Simulation summary

According to the Boltzmann equation for a metal (on r2SCAN's electron-phonon coupling, with PBEsol's spin-orbit correction), rhombohedral VW2C2 in R-3m has a r2SCAN electron mean free path at room temperature, including any spin-orbit correction of 2.7 nm, a phonon contribution to the electrical resistivity at room temperature of 42.45 micro-ohm cm, a r2SCAN square-wire resistivity ρ (w = 8 nm, T = 300 K, any SOC correction included) of 43.6 micro-ohm cm, a Drude relaxation time at room temperature (r2SCAN, with any spin-orbit correction) of 5.3 fs, a resistivity anisotropy ρ_max/ρ_min (r2SCAN, with any spin-orbit correction) of 2.10 and a phonon-limited resistivity at room temperature along the most conductive direction (r2SCAN, with any spin-orbit correction) of 35.05 micro-ohm cm.